a-TiO2 with a surface OH coverage of 4.1 per nm², reaction C4H9S* → C4H8 + S* + H* at a full inhibitor layer of butanethiol (bound by BuSH + OH* → C4H9S* + H2O; 2.7 per nm²), A = 1.46 nm² per cell by transition-state theory on ωB97M-V//r2SCAN+rVV10 (remark: r2SCAN+rVV10 missed its lab check on layers' densities and losses; one patch of a glass that a learned potential made; with estimated vibrations) => log10 of the forward rate constant in s⁻¹ at 250 °C -10.6
a-HfO2 with a surface OH coverage of 6.7 per nm², reaction C4H10O3P* + H* → C4H10 + HO3P* at a full inhibitor layer of butylphosphonic acid (bound by BuPO3H2 + OH* → PC4H10O3* + H2O; 3.3 per nm²), A = 1.19 nm² per cell by transition-state theory on ωB97M-V//r2SCAN+rVV10 (remark: r2SCAN+rVV10 missed its lab check on layers' densities and losses; one patch of a glass that a learned potential made; other bonds change too; with estimated vibrations) => log10 of the forward rate constant in s⁻¹ at 250 °C -23.3